Simulation summary

Calculations on near-interfacial V_O in an amorphous HfO2/SiO2 bilayer, both layers amorphous (at a depth of 0.8 Å in amorphous SiO2 from interface 1) with DFT-r2SCAN (remark: one site in one model; one charge is only metastable; a lower state of another sort isn't counted; the same calculation in HSE06 missed its lab check) yield a (0/-2) charge transition level above the VBM of amorphous HfO2 of 4.87 eV.